Calculated properties

Ti2HfCN2 (P-3m1), O substituting for N (site 3 of 3), 1 in 16
functional: DFT-r2SCAN
average DOS within approximately ±0.4 eV of the Fermi level: 0.336 states/eV per atom

TaPt (Pmma), neutral Pt vacancy (site 1 of 2), 24-atom cell
functional: GAM
average DOS within approximately ±0.4 eV of the Fermi level: 0.656 states/eV per atom

CaBiSe2Br (C2/m, No. 12)
functional: DFT-HSE06
computed E_gap: 2.28 eV

Pd2SeS3 (P21, No. 4), As_{Se}, 1/4 substitution
functional: DFT (LDA)
remark: doubtful: it includes the strain energy of another functional's geometry
ΔE_sub: -0.41 eV

ZnSb2(001) (P21/c, No. 14), 8.6 Å thick film
functional: DFT-r2SCAN
surface energy per unit area: 0.47 J/m2

ZrTiPt2Pd4 (P4/mmm, No. 123)
functional: PBEsol+DMFT
maximum dynamically screened moment of a d shell in the paramagnetic state: 0.226 μB
largest instantaneous d-shell magnetic moment: 1.589 μB
QP mass enhancement: 1.198

WMoCr(100) (P4/nmm, No. 129), 9.1 Å thick film
functional: DFT-PBEsol
work function φ: 4.20 eV

KNa2VSe4, (100) thin film, thickness: approx. 11 Å, indexing: ordered cell, substitution: S for outermost Se
functional: DFT-r2SCAN
E_vac − E_CBM: 4.42 eV

B1 InSe, Sc_{In}, with 6.25% scandium
functional: TASK
remark: doubtful: the k-mesh, or the interpolation on it, may be too coarse
average DOS within approximately ±0.4 eV of the Fermi level: 0.374 states/eV per atom

ScZr8(10-10) (P6/mmm, No. 191), 14.9 Å thick film
functional: r2SCAN+SOC
average DOS within approximately ±0.2 eV of the Fermi level: 1.116 states/eV per atom

CsKNH5 (Cm)
functional: DFT-r2SCAN
remark: doubtful: the cell and its end members may not have kept one structure
E_mix (ref. Cs2NH5 and K2NH5, both Cm): 7.381 meV per atom

ZrFe4P2 (P42/mnm, No. 136), V_{Fe}^0, 28-atom simulation cell, with respect to the elemental phases
functional: DFT-PBEsol
formation enthalpy: 1.60 eV

NaMnO4 (P21/c, No. 14), Re_{Mn}, 1/4 substitution
functional: r2SCAN+rVV10
ΔE_sub: -2.72 eV

PbRu2TiO6 (R3, No. 146)
functional: DFT-PBEsol
average DOS within approximately ±0.4 eV of the Fermi level: 0.591 states/eV per atom
spin polarization around the Fermi energy: -32.60 %
maximum local spin moment: 0.638 μB

Y4Pd3Ge (Pmm2, No. 25), V_{Ge}^0, 32-atom simulation cell, with respect to the elemental phases
functional: DFT-HSE06
remark: doubtful: it includes the strain energy of another functional's geometry
formation enthalpy: 2.07 eV

Pb5SnSe6 (P-3m1, No. 164), V_{Se}^0 (site 2 of 3), 36-atom host supercell
functional: HSE12s
computed electronic gap between occupied and empty levels: 0.336 eV